First-principles data

PBEsol on r2SCAN geometries run on an extra Rh atom in amorphous Ge2As3Se5, mean over cells' lowest sites (remark: not checked against measurements; a learned potential made the glass; the guest binds to a flaw of the glass in some cells) finished: transition level (−/+) above E_v = 0.44 eV
r²SCAN run on interstitial Ni in a-SiCN:H with 21 at.% H, q = +1, midgap Fermi level, mean over the most stable site in each supercell (remark: not checked against measurements; the glass is a bond-switching model; the guest binds to a flaw of the glass in some cells; the glass settled further in some cells) finished: E_sol (ref. bulk Ni) = 1.28 eV, solution energy relative to an isolated Ni atom = -3.31 eV
r²SCAN run on MgO, Au replacing Mg, defect charge of +3 (remark: such values missed their lab check) finished: ΔE_B(O 1s) relative to the perfect crystal (initial state, mean of 6 atoms 2.0 Å from the defect centre) = 3.28 eV
r2SCAN ΔSCF on r2SCAN+rVV10 geometries run on (101) surface of α-cristobalite SiO2 with a single-silanol density of 4.9 nm⁻², O atom (in C3H11AlNO3; bonded to H and O; accepting an H bond from O) of the adsorbed product of the step O-AlH2(NMe3)* + O3 → O-AlH(NMe3)(OOOH)* (earlier: AlH3(NMe3) binds at O-H and loses H as H2), adsorbate coverage of 0.61 per nm² (remark: not checked against measurements; the product may have lower forms; less sure, as electrons probably drifted into a level that the hole pulls down) finished: O 1s core-level shift (CLS) from O bonded to O in the free O3 molecule = -1.27 eV, O 1s final-state shift with respect to O bound to O in gas-phase O3 = -1.22 eV
r²SCAN run on amorphous In-Ga oxide (In:Ga = 2:1), In atom (with a share of the trapped electrons; neighbours O at 2.13, 2.17, 2.24 and 2.40 Å; nearest metal Ga at 2.99 Å; 4.08 Å from the defect) at interstitial H (charge -1; as a hydroxyl; nearest metals In at 2.4 Å, In at 2.5 Å, In at 2.5 Å, In at 2.9 Å and Ga at 3.2 Å) (remark: a learned potential made the glass; it may ionize in a larger cell; metals trap two of the electrons, and in HSE06 such forms are almost never as stable as charge +1; includes a lasting rearrangement of the glass) finished: increase in s-electron count within the atomic sphere relative to the same atom without the defect = 0.16
r2SCAN+rVV10 run on clean monoclinic HfO2(-111) surface, band of the antisymmetric C-H stretch of CH3 bonded to N (the 2nd highest in wavenumber of 3 such; 2 modes per cell) at the reacting site after the step SiMe2(NMe2)2 → SiMe2(NMe2)* + NMe2*, cell area 1.3 nm² (remark: such values missed their lab check in r2SCAN+rVV10; the product may have lower forms) finished: harmonic vibrational frequency (intensity-weighted average) = 3051 1/cm, ν_anh (Morse estimate) = 2918 1/cm, harmonic frequency with H replaced by D = 2254 1/cm
r2SCAN+rVV10//rev-vdW-DF2 run on the reaction Pt(CH3)3(Cp)* + O* → Pt(CH3)3* + cyclo[CH(O)CHCHCHCH]* on Pt(111) (remark: the same calculation in rev-vdW-DF2 missed its lab check; only an estimate, as no saddle converged) finished: activation energy E_a (reference: reactants adsorbed separately) = 0.65 eV
r2SCAN+rVV10//rev-vdW-DF2 run on Langmuir–Hinshelwood step Si2H6* + I* → SiH3SiH2* + HI* on the (321) surface of Mo precovered with 5.4 I per nm², surface cell area 1.11 nm² (remark: not checked against measurements; the layer rearranges into a higher form than its reference, and a lower one may exist; an adsorbed state may be short-lived; it may split as it lands; an adsorbate has partly split) finished: reaction energy E_rxn, non-interacting separate adsorbates = 0.38 eV
transition-state theory on r2SCAN+rVV10 run on GaP (110) surface, otherwise clean, reaction AsHC(CH3)3* → AsH* + H* + CH2C(CH3)2(g) (β-hydride elimination; the group's β H atom goes to a surface P atom that is bonded to its site) at two bonded surface atoms (Ga-AsHC(CH3)3 and P-H), 1.25 nm² surface cell (remark: not checked against measurements; a lower path may exist) finished: decadic logarithm of the kinetic constant for passing over the barrier, k in s⁻¹, at 400 °C = -3.1, decadic logarithm of the kinetic constant for passing over the barrier, k in s⁻¹, at 550 °C = 0.2, decadic logarithm of the kinetic constant for passing over the barrier, k in s⁻¹, at 700 °C = 2.5
r²SCAN run on antipolar orthorhombic Pbca Hf0.5Zr0.5O2 with cation fractions of 6.25% magnesium and 6.25% tungsten, fully relaxed, single Hf14Zr14Mg2W2O64 SQS (remark: not checked against measurements) finished: shortest axis of the pseudocubic unit cell = 5.005 angstrom, second-longest pseudocubic lattice parameter = 5.068 angstrom, longest edge of the pseudocubic cell = 5.227 angstrom
transition-state theory on r2SCAN+rVV10 run on amorphous GeO2, one Ar atom, at one cell's bottleneck, in a ring of 7 Ge and 7 O atoms, centred 1.51 Å from the nearest atom of the undisturbed glass, closest contact Ar to O 2.69 Å (remark: not checked against measurements; a learned potential made the glass; uncertain by an order of magnitude or more; a real film may be far more permeable) finished: log_10 of the 25 °C dilute-gas permeability through that cell, expressed in mol s⁻¹ m⁻¹ Pa⁻¹ = -41.3, log_10 of the 200 °C dilute-gas permeability through that cell, expressed in mol s⁻¹ m⁻¹ Pa⁻¹ = -31.2, log_10 of the 400 °C dilute-gas permeability through that cell, expressed in mol s⁻¹ m⁻¹ Pa⁻¹ = -26.0
RPBE//rev-vdW-DF2 run on surface reaction CH2C(C)CH2* → CH2C(C)CH* + H* on aluminum-terminated D023-ZrAl3(110) (remark: not checked against measurements) finished: reaction energy E_rxn, non-interacting separate adsorbates = 0.15 eV